compound  space group  case  functional  remark  result
Ga2O3 with an amorphous structure  -  O atom (neighbours Ga at 1.84 Å (which has 5 O), Ga at 1.93 Å (6 O), Ga at 2.12 Å (5 O), Ga at 2.15 Å (5 O)), quenched sample no. 1, free of defects, convolved with a 1 eV broadening function, energies calibrated on the observed peak of ZnO  LAK with a full core hole on r2SCAN geometries  such values missed their lab check; a learned potential made the glass  leading-edge position of the O K-edge XAS at σ_abs = 0.25 Mb 532.99 eV; absorption-weighted mean photon energy ⟨E⟩ at the O K edge from 528 to 548 eV 538.92 eV; location of the 1st of 4 maxima in the O K-edge absorption cross-section 534.8 eV; O K-edge XAS peak position (peak 2 of 4) 538.8 eV; O K-edge absorption peak energy (3rd of 4 peaks) 540.5 eV; E_peak (O K-edge XAS, peak 4 of 4) 542.9 eV
alpha-Al2O3  R-3c, no. 167  C_Al–V_Al center, charge -2, C3 symmetry, local vibrational mode: the 2nd highest of 2, mostly of atoms other than the defect's C  HSE06 at r2SCAN's lattice  its lab check passed, but had no case like this  vibrational frequency in the harmonic approximation 1117 cm^-1
gas-phase S⁺ formation via e⁻ + LuS → Lu + S⁺ + 2e⁻  -  -  ωB97M-V//ωB97X-D3(BJ)  not checked against measurements; includes a large, rough spin-orbit shift; an atom's spin-orbit lowering may be too small  thermochemical threshold at 0 K 15.37 eV
TiN  Fm-3m  Ag on Ti's site, rich limits set by the pure elements or spontaneous vacancies, ignoring other compounds  r²SCAN  not checked against measurements  heat of solution of bulk silver at the Ti-rich limit 5.80 eV; heat of solution of bulk silver at the N-rich limit 3.58 eV
clean silicon (001) 2×1 surface under an equibiaxial in-plane strain of −1.5%  -  neutral Sn atom on Si's site, in-plane supercell area 2.29 nm²  r2SCAN+rVV10  this method missed its lab check  segregation energy from the ninth to the sixth atomic layer, negative if favourable -0.02 eV
scission of SiH3F* into SiH3* and F* on the (011) face of IrSi terminated by Si (axes b < a < c)  -  -  harmonic transition-state theory on RPBE//rev-vdW-DF2  it probably has a faster way to split  log10(k_rev/s⁻¹) at 300 °C, per site at unit coverages -4.8; log₁₀ of the surface reaction probability per collision from the gas phase at 300 °C -9.7
reaction Ni(iPr-dad)2* → Ni(CH3CH(CH3)NCHCHNC(CH3)CH3)(iPr-dad)* + H* on Al/Ni-terminated NiAl(110) precovered with 12.2 Al per nm²  -  1.64 nm² cell, iPr-dad: 1,4-diisopropyl-1,4-diazabutadiene  rev-vdW-DF2  -  stretched C-H bond length in the TS geometry (bond breaking) 1.80 Å; magnitude of the imaginary frequency at the transition state in the rigid-slab approximation 191 cm^-1; q_ads(TS), net Bader charge -0.81 e; ZPE(TS) − ZPE(reactant state) -0.14 eV
dissociative ionization of gaseous La(SH) by electron impact yielding La⁺ + SH + 2 e⁻  -  -  PBE0-D3(BJ)//ωB97X-D3(BJ)  not checked against measurements; an atom's spin-orbit lowering may be too small  thermochemical threshold at 0 K 9.31 eV
gas-phase dissociation Sn(tBu)(NMe2)3⁻ → Sn(NMe2)3 + tBu⁻  -  -  ωB97M-V//ωB97X-D3(BJ)  not checked against measurements  ΔE_diss(0 K) 2.53 eV
Si–O bond cleavage in Si(OH)F2-OSiH3 (a cluster model of SiO2) by F⁻ in aqueous solution  -  2 additional explicit water molecules, 1 M etchant, associative pathway, not the lowest path found  ωB97M-V/SMD//B3LYP-D4  this method missed its lab check  activation free energy at 25 °C (largest rise from the reactants or any earlier minimum) 74.5 kJ mol⁻¹
the reaction CH3CH* → CH3* + CH* on Rh(211)  -  -  harmonic transition-state theory on RPBE//rev-vdW-DF2  -  log10(k_f/s⁻¹) at 200 °C 1.4; log10(k_f/s⁻¹) at 300 °C 3.3; log10(k_f/s⁻¹) at 400 °C 4.7; log10(k_rev/s⁻¹) at 300 °C, per site at unit coverages 1.6
H-Si(111) surface  -  reaction AsH3(g) + H* → AsH2* + H2(g) (exchange with a surface group; the two bonds swap partners) at a surface Si atom, A_cell = 1.15 nm²  transition-state theory on r2SCAN+rVV10  not checked against measurements  lg(r/s⁻¹) per vacant site for reaction from the gas phase at 400 °C and 1 Torr -10.4; lg(r/s⁻¹) per vacant site for reaction from the gas phase at 600 °C and 1 Torr -7.2; lg(r/s⁻¹) per vacant site for reaction from the gas phase at 800 °C and 1 Torr -5.2; lg(r/s⁻¹) per vacant site for reaction from the gas phase at 1000 °C and 1 Torr -3.7
gas-phase ion-pair formation e⁻ + ZnCl(OiPr) → Zn(OiPr)⁺ + Cl⁻ + e⁻  -  -  PBE0-D3(BJ)//ωB97X-D3(BJ)  not checked against measurements  thermochemical threshold at 0 K 8.94 eV
4H-SiC  P6_3mc, no. 186  C_Si–Cl_C center, 4H polytype, charge +1, on the C site with 4 Si at 1.88 to 1.90 Å and the Si site with 4 C at 1.88 to 1.89 Å, atom: C with 3 C at 1.61 to 1.62 Å, part of the defect  HSE06 ΔSCF on r2SCAN geometries  such values missed their lab check  ΔE_B(C 1s) relative to the perfect-crystal C site average 1.48 eV
an isolated pair of neutral He and Sr atoms  -  lowest electronic state found, positive if the Sr end is positive  scalar-relativistic r2SCAN  -  dipole moment at a separation of 0.3 Å 0.64 D; dipole moment at a separation of 0.35 Å 0.55 D; dipole moment at a separation of 0.4 Å 0.33 D; dipole moment at a separation of 0.45 Å 0.23 D; dipole moment at a separation of 0.5 Å 0.33 D; dipole moment at a separation of 0.6 Å 1.44 D
pseudomorphic V on bare WC(0001), ending in W  -  2 monolayers  r2SCAN+rVV10  -  E_vac − E_F 3.74 eV; min. distance, first deposited layer to substrate tungsten atoms 2.63 Å; first-layer Bader charge per atom 0.32 e; magnitude of the Hirshfeld spin population N↑ − N↓ per atom in the top layer 1.85 μB; E_d − E_F of the surface layer 0.72 eV
non-crystalline In–Ga–Zn oxide with [In]:[Ga]:[Zn] = 2:2:1  -  Zn atom (bonded to 4 O at 1.85 to 2.13 Å), quenched, defect-free, sample ID 1  r2SCAN with semicore states  such values missed their lab check; a learned potential made the glass  ⁶⁷Zn quadrupolar coupling constant C_Q 35.3 MHz
adsorbed Rh atom on Rh/Si-terminated RhSi(010) (MnP structure)  -  ideal bulk termination  PBEsol + transition-state theory with r2SCAN vibrations  the same calculation in r2SCAN missed its lab check on pure metals' adatoms; a lower path may exist  log10 of the surface-defect hopping diffusivity in cm²/s at 300 °C, transverse to [100] -22.2; log10 [δ_sD_s (cm³/s)] across [100], 100 °C, stoichiometric compound -46.2; log10 [δ_sD_s (cm³/s)] across [100], 300 °C, stoichiometric compound -33.0; log10 [δ_sD_s (cm³/s)] across [100], 400 °C, stoichiometric compound -29.4
reaction cyclo[C(CH2CH3)CH2CH2CH2CH]* → cyclo[C(CH2CH3)CH2CH2CHCH]* + H* on Si-terminated NiSi2(111)  -  -  r2SCAN+rVV10//rev-vdW-DF2  the same calculation in rev-vdW-DF2 missed its lab check  energy barrier for the surface reaction from the adsorbed initial state 0.98 eV; saddle-point energy with respect to the gaseous reactant -0.27 eV
amorphous InGaZnO4 surface at a coverage of 6.9 OH per nm²  -  Si atom (bonded to 4 F, and to O of the surface) of intact adsorbed SiF4, θ = 0.86 nm⁻²  HSE06 ΔSCF on r2SCAN+rVV10 geometries  its lab check passed, but had no case like this; one small patch, and a learned potential made the glass; the surface is metastable, as it has a lower form; a bond of the surface opens  E_B(Si 2p3/2) (adsorbate-free surface E_vac = 0, calibrated to one experimental line) 108.73 eV
Si0.75Ge0.25 (001) surface, 2×1 reconstruction, no adsorbates  -  reaction Si2H6(g) → Si2H5* + H* (dissociative adsorption) at the two atoms of one dimer (bare Si and bare Si), in-plane supercell area 2.41 nm²  transition-state theory on RPBE//r2SCAN+rVV10  r2SCAN+rVV10 missed its lab check on barriers; one random arrangement of the alloy  log rate (base 10, s⁻¹ per free site) with the gas at 1 Torr as the initial state, at 400 °C -1.8; log rate (base 10, s⁻¹ per free site) with the gas at 1 Torr as the initial state, at 600 °C -1.1; log rate (base 10, s⁻¹ per free site) with the gas at 1 Torr as the initial state, at 800 °C -0.6; log rate (base 10, s⁻¹ per free site) with the gas at 1 Torr as the initial state, at 1000 °C -0.2
a-SiO2 with a surface OH coverage of 4.1 per nm²  -  tetrakis(tert-butoxo)hafnium adsorbed on a full inhibitor layer of (dimethylamino)trimethylsilane (bound by SiMe3(NMe2) + H* → SiC3H9* + C2H7N; 2.8 per nm²), less one molecule per cell,, in-plane cell area 1.45 nm²  transition-state theory on rev-vdW-DF2//r2SCAN+rVV10  not checked against measurements; one patch of a glass that a learned potential made; the slab has a lower form; with estimated vibrations  common logarithm of k_des in s⁻¹ for the molecularly adsorbed species leaving intact at 150 °C 12.4
indium zinc oxide (amorphous, 1 In per 3 Zn)  -  Zn atom (neighbours O at 1.93, 1.95, 2.03 and 2.05 Å; nearest metal Zn at 2.55 Å; 1.83 Å from the defect) at an O vacancy (charge +2; the missing O was bonded to 2 In and 2 Zn; nearest metals Zn at 1.8 Å, Zn at 2.4 Å, In at 2.6 Å, Zn at 2.6 Å and In at 2.7 Å)  r²SCAN  such values missed their lab check; a learned potential made the glass  ⁶⁷Zn quadrupolar coupling constant C_Q 17.7 MHz; η_Q 0.41
bare AlN(10-10)  -  P atom (bonded to 3 H, and to Al of the surface) of intact adsorbed PH3, coverage 1.08 per nm²  PBEsol ΔSCF on r2SCAN+rVV10 geometries  not checked against measurements  P 2p3/2 binding energy shift relative to P bonded to 3 H in gas-phase PH3 -0.43 eV